Simulation summary

A sheet of In2TeSe (R3m) (3 layers) was studied in PBEsol+D3(BJ), where its hole conductivity effective mass (directional harmonic mean) equals 1.627 m0.
Tl2ZnI2Cl2 (P21) was studied in PW91 (remark: doubtful), where its hole conductivity effective mass (directional harmonic mean) equals 2.874 m0.
Within LDA, a sheet of 3R-MoS2 (R3m) (2 layers) is found to have a hole conductivity effective mass (directional harmonic mean) of 1.029 m0.
ZrSnGe<sub>2</sub>O<sub>8</sub> (P-1, no. 2) was studied in GGA-PBEsol (remark: doubtful), where its hole conductivity effective mass (directional harmonic mean) equals 2.526 m0.
Within r2SCAN+D3(BJ), Sc<sub>2</sub>InGa<sub>2</sub>N<sub>5</sub> (Cm, no. 8) is found to have a hole conductivity effective mass (directional harmonic mean) of 0.503 m0.
Tl<sub>4</sub>In<sub>3</sub>GaSe<sub>8</sub> (P-42m, no. 111) was studied in r²SCAN, where its hole conductivity effective mass (directional harmonic mean) equals 0.556 m0 and its energy of mixing ΔE<sub>mix</sub> (reference states: TlInSe<sub>2</sub> and TlGaSe<sub>2</sub>, both in space group I4/mcm) equals 3.635 meV atom⁻¹.
Within GGA-PBE, Hf<sub>3</sub>ZrS<sub>8</sub> (P1, no. 1) is found to have a hole conductivity effective mass (directional harmonic mean) of 0.365 m0.
Within revPBE+D3(BJ)+U, Li<sub>2</sub>InGaO<sub>4</sub> (P-3m1, no. 164) is found to have a hole conductivity effective mass (directional harmonic mean) of 1.428 m0.
Lu<sub>2</sub>SO<sub>2</sub> (Ima2, no. 46) was studied in GGA-PBEsol, where its hole conductivity effective mass (directional harmonic mean) equals 1.771 m0, its Hill-averaged shear modulus G<sub>H</sub> equals 55.06 GPa, its polycrystalline Young's modulus (Hill) equals 144.0 GPa, its highest Γ-point phonon frequency of the simulation cell equals 556.8 cm⁻¹, its VRH Poisson's ratio equals 0.308 and its polycrystalline longitudinal elastic wave velocity v<sub>l</sub> equals 4.809 km/s.
Within GGA-PBE, Al3GaB2P6 (Pm) is found to have a hole conductivity effective mass (directional harmonic mean) of 0.307 m0 and an energy of mixing ΔE<sub>mix</sub> (reference states: Ga<sub>2</sub>BP<sub>3</sub> and Al<sub>2</sub>BP<sub>3</sub>, both in space group Pm) of 3.967 meV atom⁻¹.
Within GGA-PBE, Sr<sub>2</sub>HfZrO<sub>6</sub> (I4/m, no. 87) (remark: doubtful) is found to have a hole conductivity effective mass (directional harmonic mean) of 2.250 m0.
Within WC, Ba4HfZrPb2O12 (I4/mmm) (remark: doubtful) is found to have a hole conductivity effective mass (directional harmonic mean) of 1.428 m0.